{"formula": "cubic InRhCuHf", "sg": "F-43m", "xc": "SevenNet-0 (machine-learned potential)", "formation energy from the elements [eV atom⁻¹]": -0.49}